The band of the bend of OH bonded to two Hf (the higher in wavenumber of 2 such; one mode per cell) at the reacting site before the step O-H* + SiMe2(NMe2)2 → O-SiMe2(NMe2)* + HNMe2 on OH-covered monoclinic HfO₂(1̄11) (2.3 terminal OH nm⁻², 2.3 bridging OH nm⁻²) (in-plane cell area of 1.3 nm²) was studied in PBEsol (remark: not checked against measurements), where its infrared intensity (per cell, field normal to the surface) equals 0.0 km/mol.
Within PBEsol, the band of the C-H stretch of CH bonded to C and Si (2 modes per cell) at the reacting site after the step C2H2(g) → C2H2* (at the two atoms of one dimer (bare Si and bare Si)) on Si(001)-(2×1) surface terminated with hydrogen except at the reaction site (in-plane cell area of 2.4 nm²) (remark: not checked against measurements; the product may have lower forms; rough, from few k-points) is found to have an infrared intensity (per cell, summed over both in-plane directions) of 0.6 km/mol.
Within PBEsol, the band of the rock of NH2 bonded to Si (6 modes per cell) on (101̄0)-oriented β-Si₃N₄ with 4.5 NH₂ and 4.5 NH surface species per nm² (in-plane cell area of 1.3 nm²) (remark: not checked against measurements; rough, from few k-points) is found to have an infrared intensity (per cell, summed over both in-plane directions) of 990 km/mol.
The band of the O-H stretch of OH bonded to Si (the lower in wavenumber of 2 such; one mode per cell) at the reacting site before the step O-SiH2I* + H2O → O-SiH2(OH)* + HI (earlier: SiH2I2 binds at O-H and loses I as HI) on alpha-cristobalite SiO₂ (101) surface carrying 4.9 × 10¹⁴ single silanols/cm² (in-plane cell area of 1.6 nm²) was studied in PBEsol (remark: not checked against measurements), where its infrared intensity (per cell, field normal to the surface) equals 180 km/mol.
Within rev-vdW-DF2, the band of the umbrella of SiH3 bonded to O (one mode per cell) at the reacting site after the step O-H* + SiH3(NSi2H6) → O-SiH3* + disilazane on hydroxylated α-Al2O3(0001), with 15.3 bridging OH per nm² (1.4 nm² cell) (remark: not checked against measurements; the product may have lower forms) is found to have an infrared intensity (per cell, field normal to the surface) of 91 km/mol.
Within r2SCAN+rVV10, the band of the Al-N stretch of NH2 bonded to Al (mixed with the motion of the slab's own bonds; the higher in wavenumber of 2 such; one mode per cell) on AlN(0001), with NH2 on three in four of the top Al atoms and NH3 on the rest (1.0 nm² cell) (remark: not checked against measurements; the slab has an unscreened polarization field; less sure, as it couples to atoms that were held) is found to have an infrared intensity (per cell, field normal to the surface) of 260 km/mol.
The band of the rock of CH3 bonded to C (mixed with the skeletal bend at N bonded to two C and Hf; skeletal bend at Hf bonded to Ge and three N; the 4th highest in wavenumber of 4 such; 2 modes per cell) at the reacting site after the step Ge-H* + Hf(NEtMe)4 → Ge-Hf(NEtMe)3* + HNEtMe on Ge(100)-(2×1), with one H on each dimer atom (1.3 nm² cell) was studied in r2SCAN+rVV10 (remark: not checked against measurements; this method's intensities are noisy on Si and Ge, and weak ones by twofold or more; the product may have lower forms), where its infrared intensity (per cell, field normal to the surface) equals 1.2 km/mol.
The band of the O-H stretch of OH bonded to three Zn (6 modes per cell) on hydroxylated (0001) face of wurtzite-phase ZnO with bridging OH at an areal density of 5.6 nm⁻² (in-plane cell area of 1.1 nm²) was studied in r2SCAN+rVV10 (remark: not checked against measurements; the slab has an unscreened polarization field), where its infrared intensity (per cell, field normal to the surface) equals 10 km/mol.
Within rev-vdW-DF2, the band of the C-C stretch of CH bonded to two C and Ru (mixed with the bend of CH bonded to two C and Ru; the highest in wavenumber of 4 such; 2 modes per cell) at the reacting site after the step aniline → NHPh* + H* (aniline dissociates at a bond to H) on bare Ru(0001) (1.0 nm² cell) (remark: not checked against measurements; the product may have lower forms) is found to have an infrared intensity (per cell, field normal to the surface) of 1.5 km/mol.